First-principles data

Nb$_2$SrKO$_6$ in Cmmm, N incorporated on the O sublattice (site 1 of 2), 1 of 18 replaced
functional: BEEF-vdW
density of states within about 0.4 eV of the Fermi level: 0.165 states/eV per atom

Cu$_2$Pd$_3$Ni$_3$Pt$_4$ in I4/mmm
functional: HSE
density of states within about 0.4 eV of the Fermi level: 0.467 states/eV per atom
spin polarisation near the Fermi level: -23.58 %
largest spin moment on one atom: 1.370 μB

4Hb-TaSe$_2$ in P6$_3$/mmc, Cu incorporated on the Ta sublattice (site 2 of 2), 1 of 12 replaced
functional: HSE03
density of states within about 0.4 eV of the Fermi level: 0.462 states/eV per atom

Ti$_2$CoSi$_2$ in P4/mbm, neutral Ti vacancy, 30-atom supercell
functional: r²SCAN
density of states within about 0.4 eV of the Fermi level: 0.534 states/eV per atom

La$_4$Te$_2$SeS in P2/m
functional: SOGGA
density of states within about 0.4 eV of the Fermi level: 0.501 states/eV per atom

Pt2B in P63/mmc
functional: HSE
density of states within about 0.4 eV of the Fermi level: 0.419 states/eV per atom

GeSiC3 in Cm, Sn substituting for C (site 6 of 6), 1 in 18
functional: GFN1-xTB (tight binding)
density of states within about 0.4 eV of the Fermi level: 0.132 states/eV per atom

La8AgCu2 in C2/m
functional: N12
density of states within about 0.4 eV of the Fermi level: 1.373 states/eV per atom